amorphous SiO<sub>2</sub> with 4.1 OH per 100 Å² of surface, reaction AlHMe2 → AlC2H6* + H* (AlHMe2 = hydridodimethylaluminium) at a full inhibitor layer of (dimethylamino)trimethylsilane (bound by SiMe3(NMe2) + H* → SiC3H9* + C2H7N; 2.8 per nm²), less one molecule per cell,, 1.45 nm² cell, gas at 10 Pa | transition-state theory on rev-vdW-DF2//r2SCAN+rVV10 (remark: not checked against measurements; one patch of a glass that a learned potential made; the slab has a lower form; with estimated vibrations) | common logarithm of the forward reaction rate coefficient (per second, from the adsorbed state) at 250 °C: 6.0
bare cubic TaN(100), distorted, inhibitor layer of (dimethylamino)trimethylsilane (bound by SiMe3(NMe2) → SiC5H14N* + ½ H2), 1.54 nm² cell | r2SCAN+rVV10 (remark: this method missed its lab check on layers' densities and losses; its electronic state is in doubt) | incremental reaction energy per molecule from 0 to 0.6 molecules per nm²: -2.03 eV
amorphous HfO<sub>2</sub> with 6.7 OH per 100 Å² of surface, reaction Hf(NMe2)4 → HfC8H24N4(H)* (in which the surface's O-H bond parts, with what it took from the surface in brackets; Hf(NMe2)4 = tetrakis(dimethylamido)hafnium) at a full inhibitor layer of butyl(dimethylamino)dimethylsilane (bound by SiMe2(nBu)(NMe2) + H* → SiC6H15* + C2H7N; 2.5 per nm²), 1.19 nm² cell | r2SCAN+rVV10 (remark: one patch of a glass that a learned potential made) | r‡(N–H) for the reacting atoms: 1.29 Å | r‡(O–H) for the reacting atoms: 1.26 Å
bare Cu(111), reaction [C4H9S]* + TiI4 → I* + [C4H9S]TiI3 at a full inhibitor layer of butanethiol (bound by BuSH → C4H9S* + ½ H2; 6.1 per nm²), 1.48 nm² cell | r2SCAN+rVV10 (remark: an inhibitor lifts off the surface, over an unknown barrier; includes a rearrangement of the surface) | r‡(Ti–S) for the reacting atoms: 2.26 Å | r‡(Ti–I) for the reacting atoms: 4.08 Å | r‡(I–Cu) for the reacting atoms: 6.95 Å
Si(100)-(2×1):H with one H per dimer atom, reaction Hf(MeCp)2Me(OMe) → Hf(MeCp)2(OMe)* + Me* (opening one of the surface's Si-Si bonds; Hf(MeCp)2Me(OMe) = methoxo(methyl)bis(methylcyclopentadienyl)hafnium), 1.18 nm² cell, gas at 10 Pa | transition-state theory on rev-vdW-DF2//r2SCAN+rVV10 (remark: this method missed its lab check on sticking probabilities; from a constrained structure, not a true saddle; the product can fall back, so it assumes a further step that takes 1 s; with estimated vibrations) | log10(r<sub>net</sub> / s⁻¹) per site at 150 °C, competing reactions neglected: -12.6 | log10(r<sub>net</sub> / s⁻¹) per site at 250 °C, competing reactions neglected: -11.4 | log10(r<sub>net</sub> / s⁻¹) per site at 350 °C, competing reactions neglected: -12.1 | log10(r<sub>net</sub> / s⁻¹) per site at 450 °C, competing reactions neglected: -12.7
Ru(0001)-(2×2)-O (0.25 ML, hcp sites), tricarbonyl(trimethylenemethane)ruthenium adsorbed, 1.01 nm² cell | r2SCAN+rVV10 | shortest Ru_mol···Ru_surf contact: 2.71 Å
bare TiC(100) surface, reaction Ru(EtCp)2 → C14H17Ru* + H* (by C-H scission; Ru(EtCp)2 = bis(ethylcyclopentadienyl)ruthenium) at a full inhibitor layer of butanethiol (bound by BuSH → C4H9S* + H*; 2.5 per nm²), 1.21 nm² cell | r2SCAN+rVV10 (remark: not checked against measurements; an unconfirmed saddle) | transition-state energy referenced to the reactants at infinite separation: 1.56 eV | activation barrier from the adsorbed state: 2.59 eV | inhibitor-induced shift in transition-state energy (inhibited minus uninhibited surface, each at its best site): 0.93 eV
wurtzite CoO(0001) with 5.7 bridging OH per nm² (a model of cobalt's native oxide), carrying the product of O-H* + Mo(NtBu)2(NMe2)2 → O-Mo(NtBu)2(NMe2)* + HNMe2, H2 adsorbed, 1.40 nm² cell | transition-state theory on rev-vdW-DF2//r2SCAN+rVV10 (remark: not checked against measurements; the reference surface relaxed to a lower form; this method nearly closes the oxide's gap) | log10 of the rate constant for non-dissociative desorption in s⁻¹ at 150 °C: 12.6 | log10 of the rate constant for non-dissociative desorption in s⁻¹ at 250 °C: 12.6 | log10 of the rate constant for non-dissociative desorption in s⁻¹ at 350 °C: 12.5 | log10 of the rate constant for non-dissociative desorption in s⁻¹ at 450 °C: 12.5
Ge(100)-(2×1):H with one H per dimer atom, Mo(CO)6 adsorbed, 1.28 nm² cell, gas at 10 Pa | transition-state theory on ωB97M-V//r2SCAN+rVV10 (remark: not checked against measurements) | log₁₀ of the equilibrium fractional surface coverage of the undissociated molecule at 250 °C, reactions excluded: -8.4
Si0.5Ge0.5(100)-(2×1), with one H on each dimer atom versus methylated amorphous SiO2 (a model of SiOCH), with 2.8 Si-CH3 and 1.4 OH per nm², initial uptake of tricarbonyl(2,3-dimethylbutadiene)ruthenium with no inhibitor, precursor at 10 Pa | transition-state theory on r2SCAN+rVV10 (no better than guessing on published processes) (remark: this method missed its lab check on sticking probabilities; first steps on ideal surfaces, not a film's selectivity; one patch of a glass that a learned potential made; the limits are for a further step that takes 1 s or no time; the slab may have a lower form; this approach missed its lab check on selectivity; uptake on H-terminated SiGe may be too low; uptake on SiOCH may be too low) | lower bound on the uptake rate ratio of hydrogen-terminated SiGe to SiOCH at 250 °C (in orders of magnitude): -2.8 | lower bound on the uptake rate ratio of hydrogen-terminated SiGe to SiOCH at 350 °C (in orders of magnitude): -2.3 | log10 uptake rate ratio (H-terminated SiGe over SiOCH, 250 °C, upper bound): -1.2 | log10 uptake rate ratio (H-terminated SiGe over SiOCH, 350 °C, upper bound): 0.4
clean (110) facet of Mo, reaction [C4H9S]* + Mo(CO)6 → [C4H9S]Mo(CO)5* + CO at a full inhibitor layer of butanethiol (bound by BuSH → C4H9S* + ½ H2; 5.9 per nm²), 1.54 nm² cell | optB88-vdW//r2SCAN+rVV10 (remark: not checked against measurements; a structure isn't fully relaxed; from a constrained structure, not a true saddle) | transition-state energy referenced to the reactants at infinite separation: 5.08 eV | activation barrier from the adsorbed state: 5.58 eV
Si-OH/Ge-H-terminated Si<sub>0.5</sub>Ge<sub>0.5</sub>(100), every dimer having OH on its Si and H on its Ge, on alternate sides of the row, reaction Ge-H* + MoOCl4 → Ge-Cl* + MoHOCl3, 1.22 nm² cell | r2SCAN+rVV10 (remark: one random arrangement of the alloy) | d<sub>TS</sub>(Ge–Cl) of the bond formed in the reaction: 2.56 Å | d<sub>TS</sub>(Mo–H) of the bond formed in the reaction: 1.86 Å | d<sub>TS</sub>(Ge–H) of the bond cleaved in the reaction: 1.70 Å | lower bound on the saddle-point imaginary frequency: 46 cm⁻¹
amorphous Al<sub>2</sub>O<sub>3</sub> with 7.2 OH per 100 Å² of surface, reaction O-H* + Ru(acac)2(CO)2 → O-Ru(acac)(CO)2* + Hacac (Ru(acac)2(CO)2 = bis(acetylacetonato)dicarbonylruthenium), 2.22 nm² cell | optB88-vdW//r2SCAN+rVV10 (remark: not checked against measurements; one patch of a glass that a learned potential made; the slab has a lower form) | adsorbed-product state energy with respect to the isolated reactants: -0.84 eV | net reaction energy with reactants and products at infinite separation: 0.81 eV | gaseous product desorption energy: 1.65 eV
bare W(110), reaction HfCp(NMe2)3 → C11H22HfN3* + H* (by C-H scission; HfCp(NMe2)3 = (cyclopentadienyl)tris(dimethylamido)hafnium) at a full inhibitor layer of aniline (bound by aniline → C6H6N* + ½ H2; 2.7 per nm²), less one molecule per cell,, 1.48 nm² cell | optB88-vdW//r2SCAN+rVV10 (remark: not checked against measurements) | adsorbed-product state energy with respect to the isolated reactants: -1.71 eV
(0001) face of beta-Si<sub>3</sub>N<sub>4</sub> carrying 6.0 silicon-hydrogen bonds and 6.0 NH groups per square nanometre, reaction Si-H* + HfCp(NMe2)3 → Si-Hf(C5H5)(NMe2)2* + HNMe2 (HfCp(NMe2)3 = (cyclopentadienyl)tris(dimethylamido)hafnium), 1.50 nm² cell | r2SCAN+rVV10 | product-state length of the newly formed Hf–Si bond: 2.83 Å
bare TiN(100) surface, tricarbonyl(trimethylenemethane)ruthenium adsorbed on a full inhibitor layer of pentanenitrile (bound by BuCN → C5H8N* + ½ H2; 2.8 per nm²), 1.78 nm² cell | r2SCAN+rVV10 (remark: its electronic state is in doubt) | nearest-neighbour distance from the molecule's O to surface Ti: 2.32 Å | height of the precursor Ru atom above the topmost heavy atom of the undisturbed layer: 0.1 Å | sum of the Bader net atomic charges over the adsorbed molecule: -0.04 e